Calculated properties

1. VPd11 (space group No. 65), (0 1 0) surface plane, film thickness 5.8 Å: hybrid DFT (HSE06) (remark: doubtful: it includes the strain energy of another functional's geometry) γ_surf 1.5 J/m^2
2. Nb2Cu (space group I4/mcm), (101) surface, 7.6 Å film: r2SCAN+SOC (remark: doubtful: it includes the strain energy of another functional's geometry) γ_surf 2.4 J/m^2
3. Ru2Co (space group No. 187), (11-20) surface plane, film thickness 4.0 Å: BLYP (remark: doubtful: it includes the strain energy of another functional's geometry) γ_surf 2.3 J/m^2
4. ordered Mn2Ga0.5Al2.5 (space group No. 12), (1 0 0) surface plane, film thickness 17.7 Å: DFT (r2SCAN) γ_surf 1.7 J/m^2